According to r²SCAN, Fr2KScF6 (Fm-3m, #225) has a shear modulus G of 18.4 GPa, a Young modulus of 47.5 GPa, a Poisson's ratio of 0.29, a density of 5.38 g cm⁻³, a bulk modulus (K) of 37.2 GPa and a universal elastic anisotropy index of 0.28.